First-principles data

formula  space group  functional  bulk modulus B [GPa]
tetragonal Ag$_2$SrTe$_2$  I4/mmm  PET-OMAD-S (machine-learned potential)  50
rhombohedral Ga$_3$Zn$_3$Hf  R$\bar{3}$m  r2SCAN  88
rhombohedral Mo$_6$Ta  R$\bar{3}$  PBEsol  270
tetragonal ordered Rb$_{0.5}$K$_{0.5}$MgSb  P4mm  r2SCAN  23